First-principles data

crystal, symmetry, method, formation enthalpy [eV/atom]
Zr-Mn-Pd compound ZrMnPd14, #123, DFT (r2SCAN), -0.3
C15H11NS, #36, r²SCAN+rVV10, 0.1
OsGa2, Fddd, DFT (r2SCAN), -0.2
lanthanum manganese antimonide LaMn4Sb12, #204, DFT (r2SCAN), -0.2